With MACE-MPA-0 (machine-learned potential), we obtain for a neutral In vacancy in In2AlGaO6 (space group P-6m2) (30-atom cell, from the pure elements) an energy of formation of 7.70 eV.

Calculations on neutral O_i in TiSi2-type RuAl2 (supercell of 24 atoms, under ruthenium-rich conditions) with SevenNet-0 (machine-learned potential) (remark: doubtful) yield an energy of formation of -1.57 eV.

Calculations on neutral Va_S (site 1 of 8) in HfSn3S8 (space group No. 8) (24-atom supercell, elemental reference states) with PET-OMat-S+D3(BJ) (machine-learned potential) yield an energy of formation of 1.85 eV.

Calculations on neutral Sb_Te (6-fold site) in Sb2Te3 (antimony(III) telluride) (space group No. 166) (supercell of 35 atoms, under tellurium-rich conditions) with PBE+D3(BJ) (remark: doubtful) yield an energy of formation of 0.91 eV.

With PET-OMat-S (machine-learned potential), we obtain for a neutral Se-on-Mo antisite (site 3 of 4) in Mo4S3Se4Te (space group P3m1) (36-atom cell, from the pure elements) (remark: doubtful: it includes the strain energy of another functional's geometry) an energy of formation of 5.02 eV.

With r2SCAN+D4, we obtain for neutral Se_Te (site 2 of 8) in a sheet of Bi5SbSeTe8 (30-atom supercell, elemental reference states) (remark: doubtful: it includes the strain energy of another functional's geometry) an energy of formation of -0.14 eV.

Calculations on neutral Pt_Ti in TiPt2Se6 (space group No. 164) (36-atom supercell, elemental reference states) with MACE-MPA-0 (machine-learned potential) (remark: doubtful: it includes the strain energy of another functional's geometry) yield an energy of formation of 2.69 eV.

With PET-OMAD-S (machine-learned potential), we obtain for neutral Va_N (next to 2 Ta and 4 Ti) in TiTa2Nb2N5 (space group No. 139) (50-atom supercell, elemental reference states) an energy of formation of 2.61 eV.